Simulation summary

crystal; symmetry; method; result
K2In2Sb2O; C2/m; r2SCAN+rVV10 shifted to the HSE06 gap; "long-wavelength refractive index 2.93; high-frequency dielectric constant 8.57; n at 589 nm 3.74; birefringence in the long-wavelength limit 0.586; birefringence (λ = 589 nm) 1.392; direct-transition absorption onset at α = 1 × 10⁴ cm⁻¹ 1.47 eV"
Sc3Co2In; P4/mmm; r²SCAN; "single-crystal elastic constant C11 166 GPa; single-crystal elastic constant C12 41.9 GPa; single-crystal elastic constant C13 63.2 GPa; single-crystal elastic constant C33 137 GPa; single-crystal elastic constant C44 69.5 GPa; single-crystal elastic constant C66 65.9 GPa"
orthominasragrite (VO(SO4)·5H2O); -; r2SCAN+U+rVV10; "nearest-neighbour H–O distance 0.98 Å; nearest-neighbour S–O distance 1.47 Å; nearest-neighbour V–O distance 1.59 Å"
Y11Rh4Zn9; Cmmm; r²SCAN; "Vzz(Rh) 7.39 ×10²¹ V/m²; (Vxx − Vyy)/Vzz at the Rh site 0.85"
ZnSnF6; R-3; r²SCAN; "hydrostatic pressure coefficient of the energy gap 24.1 meV/GPa; calculated ∂Eg/∂(ln V) -0.53 eV; calculated direct-gap volume deformation potential aV -0.53 eV; incompressibility K 21.9 GPa"
Sc6ZnSn2; P-62m; r²SCAN; magnetic moment per atom 0.52 Bohr magnetons per atom
HgVAsO6; P312; HSE; calculated band gap Eg 2.17 eV
NaHAt; P-1; r2SCAN+rVV10 shifted to the HSE06 gap; "direct-transition absorption onset at α = 1 × 10⁴ cm⁻¹ 4.16 eV; calculated absorption edge offset above Eg 0.03 eV; direct-transition absorption onset at α = 10 × 10⁴ cm⁻¹ 4.67 eV; absorption coefficient at 589 nm from direct transitions 0.00 per μm; limiting efficiency of a 0.5-micrometre-thick solar cell based on the direct absorption spectrum 0.0 %"
K2BaSb2O7; I4/mmm; r2SCAN shifted to the HSE06 gap; "refractive index for 589 nm light polarised normal to the c axis 2.20; n (E ∥ c, λ = 589 nm) 2.12"
chalcopyrite LiGaTe2; I-42d; r2SCAN+rVV10; "K/G 2.20; longitudinal sound velocity 3.29 km/s; transverse speed of sound 1.75 km/s; mean sound velocity vm 1.96 km/s; θ_Debye 188 K; minimum lattice thermal conductivity κ_min 0.40 W/mK"
CaAgIn6; P4/mmm; r²SCAN; incompressibility 43 GPa
C8H5ClN2O2; P21/c; r2SCAN+rVV10; me* 21.00 m0